Computed values

With r²SCAN, we obtain for an O atom (bonded to 1 In and 2 Ga; 3.98 Å from the defect) at interstitial H (charge -1; as H on metal; nearest metals Ga at 1.8 Å, In at 1.9 Å, Ga at 2.2 Å, Ga at 3.2 Å and Ga at 3.3 Å) in a-InGaZnO (In:Ga:Zn = 1:4:1) (remark: not checked against measurements; a learned potential made the glass; usually not the lowest form at this charge; includes a lasting rearrangement of the glass; without the cell's charged background, about 0.2 eV higher per unit of positive charge; with the core hole its sign may differ) an O 1s BE shift (initial state only) vs. mean O BE of the defect-free film of -0.18 eV and a change in the atom's initial-state O 1s binding energy on introducing the defect of 0.31 eV.
With r²SCAN, we obtain for an O atom (bonded to 2 In, 1 Ga and 1 Zn; 3.52 Å from the defect) at an O vacancy holding one H (charge -1; as H on metal; the missing O was bonded to 2 In and 2 Ga; nearest metals Ga at 1.7 Å, Ga at 1.9 Å, In at 2.9 Å, In at 3.4 Å and In at 3.4 Å) in a-InGaZnO (In:Ga:Zn = 3:2:1) (remark: not checked against measurements; a learned potential made the glass; it may ionize in a larger cell; metals trap two of the electrons, and in HSE06 such forms are almost never as stable as charge +1; includes a lasting rearrangement of the glass; without the cell's charged background, about 0.2 eV higher per unit of positive charge; with the core hole its sign may differ) an O 1s BE shift (initial state only) vs. mean O BE of the defect-free film of 0.62 eV and a change in the atom's initial-state O 1s binding energy on introducing the defect of 0.16 eV.
Calculations on an O atom (bonded to 1 Ga and 3 Zn; 3.19 Å from the defect) at an O vacancy holding one H (charge -1; as H on metal; the missing O was bonded to 1 Ga and 3 Zn; nearest metals Zn at 1.7 Å, Ga at 2.1 Å, Zn at 2.5 Å, Zn at 2.8 Å and In at 2.8 Å) in amorphous In-Ga-Zn oxide (In:Ga:Zn = 2:1:2) with r²SCAN (remark: not checked against measurements; a learned potential made the glass; it may ionize in a larger cell; metals trap two of the electrons, and in HSE06 such forms are almost never as stable as charge +1; without the cell's charged background, about 0.2 eV higher per unit of positive charge; with the core hole its sign may differ) yield an O 1s BE shift (initial state only) vs. mean O BE of the defect-free film of -0.85 eV and a change in the atom's initial-state O 1s binding energy on introducing the defect of -0.49 eV.
Calculations on an O atom (bonded to 4 Zn; 3.17 Å from the defect) at an O vacancy (charge 0; the missing O was bonded to 1 Ga and 3 Zn; nearest metals Zn at 1.4 Å, Zn at 1.8 Å, Zn at 1.9 Å, Ga at 3.0 Å and Zn at 3.4 Å) in gallium zinc oxide (amorphous, 1 Ga per 5 Zn) with r²SCAN (remark: not checked against measurements; a learned potential made the glass; includes a lasting rearrangement of the glass; with the core hole its sign may differ) yield an O 1s BE shift (initial state only) vs. mean O BE of the defect-free film of -0.04 eV and a change in the atom's initial-state O 1s binding energy on introducing the defect of -0.07 eV.
Calculations on an O atom (bonded to 2 In and 2 Zn; 2.86 Å from the defect) at an O vacancy holding one H (charge -1; as H on metal; the missing O was bonded to 2 In and 2 Zn; nearest metals Zn at 1.9 Å, In at 1.9 Å, Zn at 2.1 Å, In at 2.4 Å and Zn at 2.7 Å) in amorphous In-Zn oxide (In:Zn = 1:3) with r²SCAN (remark: not checked against measurements; a learned potential made the glass; it may ionize in a larger cell; metals trap two of the electrons, and in HSE06 such forms are almost never as stable as charge +1; without the cell's charged background, about 0.2 eV higher per unit of positive charge; with the core hole its sign may differ) yield an O 1s BE shift (initial state only) vs. mean O BE of the defect-free film of 0.20 eV and a change in the atom's initial-state O 1s binding energy on introducing the defect of -0.09 eV.
Calculations on an O atom (bonded to 1 In and 2 Ga; 2.65 Å from the defect) (the lower in shift of 2 such) at interstitial H (charge -1; as H on metal; nearest metals Ga at 1.6 Å, In at 2.0 Å, In at 3.3 Å, Ga at 3.4 Å and Ga at 3.5 Å) in indium gallium oxide (amorphous, 1 In per 5 Ga) with r²SCAN (remark: not checked against measurements; a learned potential made the glass; usually not the lowest form at this charge; without the cell's charged background, about 0.2 eV higher per unit of positive charge; with the core hole its sign may differ) yield an O 1s BE shift (initial state only) vs. mean O BE of the defect-free film of -0.70 eV and a change in the atom's initial-state O 1s binding energy on introducing the defect of -0.11 eV.
With r²SCAN, we obtain for an O atom (bonded to 1 In and 2 Zn; 2.44 Å from the defect) at interstitial H (charge +1; as a hydroxyl; nearest metals In at 2.6 Å, In at 2.6 Å, Zn at 2.7 Å, Zn at 2.7 Å and In at 3.0 Å) in a-InGaZnO (In:Ga:Zn = 5:1:6) (remark: not checked against measurements; a learned potential made the glass; without the cell's charged background, about 0.2 eV higher per unit of positive charge; with the core hole its sign may differ) an O 1s BE shift (initial state only) vs. mean O BE of the defect-free film of -0.50 eV and a change in the atom's initial-state O 1s binding energy on introducing the defect of -0.28 eV.
Calculations on an O atom (bonded to 3 Ga and 1 Zn; to 2 Ga and 1 Zn without the defect; 2.22 Å from the defect) at an O vacancy holding one H (charge +1; as H on metal; the missing O was bonded to 3 Ga; nearest metals Ga at 1.6 Å, Ga at 1.9 Å, Ga at 2.3 Å, Ga at 3.2 Å and Ga at 3.6 Å) in gallium zinc oxide (amorphous, 5 Ga per 1 Zn) with r²SCAN (remark: not checked against measurements; a learned potential made the glass; includes a lasting rearrangement of the glass; without the cell's charged background, about 0.2 eV higher per unit of positive charge; with the core hole its sign may differ) yield an O 1s BE shift (initial state only) vs. mean O BE of the defect-free film of 0.17 eV and a change in the atom's initial-state O 1s binding energy on introducing the defect of 0.60 eV.
With r²SCAN, we obtain for an O atom (bonded to 2 In and 2 Zn; 2.59 Å from the defect) at an O vacancy with one H 2.9 Å away (charge -1; as H on metal; the missing O was bonded to 1 In and 2 Ga; the metals nearest to the vacant site are Ga at 1.4 Å, Ga at 1.6 Å, In at 2.2 Å, Ga at 2.8 Å and Ga at 3.5 Å) in a-InGaZnO (In:Ga:Zn = 2:3:1) (remark: not checked against measurements; a learned potential made the glass; metals trap two of the electrons, and in HSE06 such forms are almost never as stable as charge +1; without the cell's charged background, about 0.2 eV higher per unit of positive charge; with the core hole its sign may differ) an O 1s BE shift (initial state only) vs. mean O BE of the defect-free film of -0.09 eV and a change in the atom's initial-state O 1s binding energy on introducing the defect of -0.42 eV.
Calculations on an O atom (bonded to 1 Ga and 3 Zn; 3.65 Å from the defect) at interstitial H (charge -1; as H on metal; nearest metals Ga at 1.6 Å, In at 2.1 Å, Zn at 2.9 Å, Zn at 3.4 Å and Zn at 3.4 Å) in a-InGaZnO (In:Ga:Zn = 1:2:1) with r²SCAN (remark: not checked against measurements; a learned potential made the glass; usually not the lowest form at this charge; includes a lasting rearrangement of the glass; without the cell's charged background, about 0.2 eV higher per unit of positive charge; with the core hole its sign may differ) yield an O 1s BE shift (initial state only) vs. mean O BE of the defect-free film of -0.37 eV and a change in the atom's initial-state O 1s binding energy on introducing the defect of -0.34 eV.
With r²SCAN, we obtain for an O atom (bonded to 3 Ga; 3.53 Å from the defect) at interstitial H (charge +1; as a hydroxyl; nearest metals Ga at 2.3 Å, Ga at 2.3 Å, Ga at 2.5 Å, Ga at 2.5 Å and Ga at 3.1 Å) in amorphous Ga2O3 (remark: not checked against measurements; a learned potential made the glass; without the cell's charged background, about 0.2 eV higher per unit of positive charge; with the core hole its sign may differ) an O 1s BE shift (initial state only) vs. mean O BE of the defect-free film of -0.04 eV and a change in the atom's initial-state O 1s binding energy on introducing the defect of 0.06 eV.
With r²SCAN, we obtain for an O atom (bonded to 2 Ga and 1 Zn; 2.68 Å from the defect) at an O vacancy holding one H (charge -1; as H on metal; the missing O was bonded to 1 Ga and 3 Zn; nearest metals Ga at 1.7 Å, Zn at 1.9 Å, Zn at 2.1 Å, Zn at 2.3 Å and Ga at 3.5 Å) in gallium zinc oxide (amorphous, 1 Ga per 2 Zn) (remark: not checked against measurements; a learned potential made the glass; metals trap two of the electrons, and in HSE06 such forms are almost never as stable as charge +1; without the cell's charged background, about 0.2 eV higher per unit of positive charge; with the core hole its sign may differ) an O 1s BE shift (initial state only) vs. mean O BE of the defect-free film of -0.07 eV and a change in the atom's initial-state O 1s binding energy on introducing the defect of -0.17 eV.
Calculations on an O atom (of a hydroxyl; neighbours Ga at 1.87 Å (which has 4 O), Ga at 1.96 Å (6 O); H at 0.976 Å; 0.98 Å from the defect) at interstitial H (charge +1; as a hydroxyl; nearest metals Ga at 2.4 Å, Ga at 2.5 Å, In at 3.0 Å, Ga at 3.2 Å and Ga at 3.3 Å) in amorphous In-Ga oxide (In:Ga = 1:2) with r²SCAN (remark: not checked against measurements; a learned potential made the glass; includes a lasting rearrangement of the glass; without the cell's charged background, about 0.2 eV higher per unit of positive charge; with the core hole its sign may differ) yield an O 1s BE shift (initial state only) vs. mean O BE of the defect-free film of 0.86 eV and a change in the atom's initial-state O 1s binding energy on introducing the defect of 0.95 eV.
With r²SCAN, we obtain for an O atom (bonded to 3 In and 1 Zn; 3.44 Å from the defect) at interstitial H (charge -1; as H on metal; nearest metals Zn at 1.6 Å, Zn at 1.8 Å, Zn at 2.5 Å, In at 2.9 Å and Zn at 3.3 Å) in indium zinc oxide (amorphous, 1 In per 2 Zn) (remark: not checked against measurements; a learned potential made the glass; usually not the lowest form at this charge; without the cell's charged background, about 0.2 eV higher per unit of positive charge; with the core hole its sign may differ) an O 1s BE shift (initial state only) vs. mean O BE of the defect-free film of -0.04 eV and a change in the atom's initial-state O 1s binding energy on introducing the defect of 0.00 eV.
Calculations on an O atom (bonded to 3 In and 1 Ga; 3.28 Å from the defect) at interstitial H (charge -1; as H on metal; nearest metals In at 1.8 Å, In at 2.1 Å, In at 2.8 Å, Ga at 3.1 Å and In at 3.2 Å) in amorphous In-Ga-Zn oxide (In:Ga:Zn = 2:1:1) with r²SCAN (remark: not checked against measurements; a learned potential made the glass; usually not the lowest form at this charge; without the cell's charged background, about 0.2 eV higher per unit of positive charge; with the core hole its sign may differ) yield an O 1s BE shift (initial state only) vs. mean O BE of the defect-free film of -0.16 eV and a change in the atom's initial-state O 1s binding energy on introducing the defect of -0.15 eV.
With r²SCAN, we obtain for an O atom (bonded to 2 Ga and 1 Zn; 3.78 Å from the defect) at interstitial H (charge -1; as H on metal; nearest metals Ga at 1.5 Å, Ga at 3.3 Å, Zn at 3.3 Å, Ga at 3.3 Å and Ga at 3.4 Å) in amorphous Ga-Zn oxide (Ga:Zn = 2:1) (remark: not checked against measurements; a learned potential made the glass; usually not the lowest form at this charge; includes a lasting rearrangement of the glass; without the cell's charged background, about 0.2 eV higher per unit of positive charge; with the core hole its sign may differ) an O 1s BE shift (initial state only) vs. mean O BE of the defect-free film of -0.20 eV and a change in the atom's initial-state O 1s binding energy on introducing the defect of -0.21 eV.
With r²SCAN, we obtain for an O atom (bonded to 2 In and 1 Zn; 3.75 Å from the defect) at an O vacancy holding two H (charge 0; as two H on metals; the missing O was bonded to 2 In and 2 Zn; nearest metals In at 2.2 Å, In at 2.2 Å, Zn at 2.4 Å, Zn at 3.1 Å and Zn at 3.1 Å) in a-InGaZnO (In:Ga:Zn = 2:1:3) (remark: not checked against measurements; a learned potential made the glass; with the core hole its sign may differ) an O 1s BE shift (initial state only) vs. mean O BE of the defect-free film of -0.32 eV and a change in the atom's initial-state O 1s binding energy on introducing the defect of -0.04 eV.
With r²SCAN, we obtain for an O atom (bonded to 3 In and 1 Zn; to 3 In without the defect; 3.39 Å from the defect) at interstitial H (charge +1; as a hydroxyl; nearest metals In at 2.6 Å, Ga at 2.7 Å, In at 2.7 Å, In at 2.8 Å and In at 2.8 Å) in a-InGaZnO (In:Ga:Zn = 3:1:1) (remark: not checked against measurements; a learned potential made the glass; without the cell's charged background, about 0.2 eV higher per unit of positive charge; with the core hole its sign may differ) an O 1s BE shift (initial state only) vs. mean O BE of the defect-free film of 0.06 eV and a change in the atom's initial-state O 1s binding energy on introducing the defect of 0.63 eV.
Calculations on an O atom (bonded to 3 In; to 4 In without the defect; 2.80 Å from the defect) at interstitial H (charge -1; as H on metal; nearest metals In at 1.7 Å, In at 2.5 Å, In at 3.1 Å, In at 3.3 Å and In at 3.4 Å) in indium zinc oxide (amorphous, 5 In per 1 Zn) with r²SCAN (remark: not checked against measurements; a learned potential made the glass; usually not the lowest form at this charge; includes a lasting rearrangement of the glass; without the cell's charged background, about 0.2 eV higher per unit of positive charge; with the core hole its sign may differ) yield an O 1s BE shift (initial state only) vs. mean O BE of the defect-free film of -0.51 eV and a change in the atom's initial-state O 1s binding energy on introducing the defect of -0.56 eV.
Calculations on an O atom (bonded to 2 Ga and 2 Zn; 2.74 Å from the defect) at an O vacancy holding two H (charge 0; as two H on metals; the missing O was bonded to 2 Ga and 1 Zn; nearest metals Ga at 1.8 Å, Ga at 2.1 Å, Zn at 2.1 Å, Ga at 3.5 Å and Zn at 3.7 Å) in amorphous Ga-Zn oxide (Ga:Zn = 1:1) with r²SCAN (remark: not checked against measurements; a learned potential made the glass; with the core hole its sign may differ) yield an O 1s BE shift (initial state only) vs. mean O BE of the defect-free film of 0.01 eV and a change in the atom's initial-state O 1s binding energy on introducing the defect of -0.03 eV.
With r²SCAN, we obtain for an O atom (neighbours In at 2.07 Å (which has 6 O), In at 2.17 Å (6 O), In at 2.18 Å (5 O), In at 2.30 Å (5 O); 3.93 Å from the defect) at an O vacancy holding one H (charge -1; as H on metal; the missing O was bonded to 4 In; nearest metals In at 2.0 Å, In at 2.2 Å, In at 2.3 Å, In at 2.6 Å and Zn at 3.5 Å) in amorphous In-Zn oxide (In:Zn = 2:1) (remark: not checked against measurements; a learned potential made the glass; it may ionize in a larger cell; metals trap two of the electrons, and in HSE06 such forms are almost never as stable as charge +1; without the cell's charged background, about 0.2 eV higher per unit of positive charge; with the core hole its sign may differ) an O 1s BE shift (initial state only) vs. mean O BE of the defect-free film of -0.12 eV and a change in the atom's initial-state O 1s binding energy on introducing the defect of -0.54 eV.
With r²SCAN, we obtain for an O atom (bonded to 2 In and 2 Zn; 2.87 Å from the defect) at an O vacancy (charge +2; the missing O was bonded to 4 In; nearest metals In at 2.3 Å, In at 2.4 Å, In at 2.4 Å, Zn at 2.8 Å and In at 3.3 Å) in a-InGaZnO (In:Ga:Zn = 1:1:2) (remark: not checked against measurements; a learned potential made the glass; includes a lasting rearrangement of the glass; without the cell's charged background, about 0.2 eV higher per unit of positive charge; with the core hole its sign may differ) an O 1s BE shift (initial state only) vs. mean O BE of the defect-free film of 0.30 eV and a change in the atom's initial-state O 1s binding energy on introducing the defect of -0.19 eV.
Calculations on an O atom (bonded to 4 In; 3.57 Å from the defect) at an O vacancy holding one H (charge -1; as H on metal; the missing O was bonded to 3 In and 1 Zn; nearest metals In at 2.0 Å, In at 2.0 Å, Zn at 2.3 Å, In at 2.5 Å and In at 3.7 Å) in a-InGaZnO (In:Ga:Zn = 5:1:3) with r²SCAN (remark: not checked against measurements; a learned potential made the glass; it may ionize in a larger cell; metals trap two of the electrons, and in HSE06 such forms are almost never as stable as charge +1; without the cell's charged background, about 0.2 eV higher per unit of positive charge; with the core hole its sign may differ) yield an O 1s BE shift (initial state only) vs. mean O BE of the defect-free film of 0.00 eV and a change in the atom's initial-state O 1s binding energy on introducing the defect of -0.06 eV.
With r²SCAN, we obtain for an O atom (bonded to 3 In and 1 Ga; 2.90 Å from the defect) at interstitial H (charge +1; as a hydroxyl; nearest metals Ga at 2.3 Å, Ga at 2.4 Å, Ga at 2.7 Å, Ga at 2.8 Å and In at 2.9 Å) in indium gallium oxide (amorphous, 1 In per 1 Ga) (remark: not checked against measurements; a learned potential made the glass; without the cell's charged background, about 0.2 eV higher per unit of positive charge; with the core hole its sign may differ) an O 1s BE shift (initial state only) vs. mean O BE of the defect-free film of 0.37 eV and a change in the atom's initial-state O 1s binding energy on introducing the defect of 0.01 eV.